DFT results

Q: What does harmonic transition-state theory on r²SCAN+rVV10//rev-vdW-DF2 give for the reaction Al(Me-amd)I2* → Al(Me-amd)I* + I* on Al/Ni-terminated NiAl(110) (Me-amd: N,N'-dimethylacetamidinate) (remark: the same calculation in rev-vdW-DF2 missed its lab check on barriers; an earlier saddle may be higher)?
A: The 300 °C reverse rate constant per site at unit coverages, log10(k/s⁻¹) is 7.3 and the log10 of the reactive sticking coefficient at 300 °C is 0.0.

Task: estimate the r²SCAN+rVV10 result for an unsupported (100) nanosheet comprising 6 cationic layers of m-HfO2 (P21/c) (1 O removed per 27 Å² of each surface, with 2 F added in place of each) (remark: not checked against measurements).
Answer: layer-averaged bond length for cation layer 1 (layer 1 outermost, both faces averaged) 2.070 angstrom, layer-averaged bond length for cation layer 2 (layer 1 outermost, both faces averaged) 2.124 angstrom and layer-averaged bond length for cation layer 3 (layer 1 outermost, both faces averaged) 2.125 angstrom

Q: What does transition-state theory on rev-vdW-DF2//r²SCAN+rVV10 give for the ligand transfer O* + MoF6 → O-MoF5* + F*, which hands F to a top Ga atom (originally bonded to 3 O) on bare (010) face of beta-phase Ga2O3 (surface area of 1.37 nm² per cell) (remark: not checked against measurements; a surface atom is also pulled from its site; the surface is metastable, as it has a lower form)?
A: The log10(k/s⁻¹) from the adsorbed state at 150 °C is 5.7, the log10(k/s⁻¹) from the adsorbed state at 250 °C is 7.0 and the log10(k/s⁻¹) from the adsorbed state at 350 °C is 7.9.

Q: What does r²SCAN+rVV10 give for the reaction Sc-O + H2O → Sc-OH + H-O of one molecule with one Sc-O bond in Sc2O3 in the amorphous state (for a single typical 2.31 Å bond, target Sc 7-fold coordinated by O, leaving O 4-fold by Sc at 90°, 100° and 132° to the bond) (remark: this method missed its lab check on reaction energies; a learned potential made the glass; other bonds change too; the search is unsure in glasses with a metal)?
A: The E(product) − E(empty glass) − E(free molecule) is 1.16 eV.

Q: What does transition-state theory on HSE06-D3(BJ)//r²SCAN+rVV10 give for SiH4 adsorbed on bare (100)-oriented Si0.5Ge0.5 surface reconstructed into a p(2×2) pattern of tilted dimers (at a gas pressure of 10 Pa, in a 1.22 nm² simulation cell) (remark: not checked against measurements; one random arrangement of the alloy)?
A: The log10(equilibrium coverage) of the molecularly adsorbed species at 250 °C, as a fraction of sites and with reactions neglected is -5.6.

Task: estimate the r2SCAN meta-GGA result for one O atom captured by the Al monovacancy in Ni2Al3 (P-3m1) (most stable of the nonequivalent Al vacancy sites) (remark: not checked against measurements; includes the vacancy's move to another kind of site).
Answer: base-10 logarithm of the number of vacancies per host atom needed to bind half of the oxygen atoms at 100 °C -10.7, base-10 logarithm of the number of vacancies per host atom needed to bind half of the oxygen atoms at 400 °C -6.0 and base-10 logarithm of the number of vacancies per host atom needed to bind half of the oxygen atoms at 800 °C -3.9

Q: What does transition-state theory on rev-vdW-DF2//r²SCAN+rVV10 give for the reaction W(CO)6 → W(CO)5* + CO at a full inhibitor layer of aniline (bound by aniline + OH* → C6H6N* + H2O; 4.5 per nm²), less one molecule per cell, on a-Al2O3 with a surface OH coverage of 7.2 per nm² (at a gas pressure of 10 Pa, in a 1.11 nm² simulation cell) (remark: not checked against measurements; from a constrained structure, not a true saddle; one patch of a glass that a learned potential made; the slab has a lower form; with estimated vibrations)?
A: The log10 of the net turnover frequency in s⁻¹ at 150 °C, neglecting competing reactions is -31.0, the log10 of the net turnover frequency in s⁻¹ at 250 °C, neglecting competing reactions is -25.2 and the log10 of the net turnover frequency in s⁻¹ at 350 °C, neglecting competing reactions is -21.2.

Task: estimate the r2SCAN meta-GGA result for Ir (Fm-3m) (uniaxial deformation normal to the (100) planes, Poisson effect suppressed).
Answer: min. phonon freq. (6% tensile strain, small-supercell q-points, excl. Γ acoustic modes, imaginary if < 0) 2.31 THz and min. phonon freq. (9% tensile strain, small-supercell q-points, excl. Γ acoustic modes, imaginary if < 0) 1.79 THz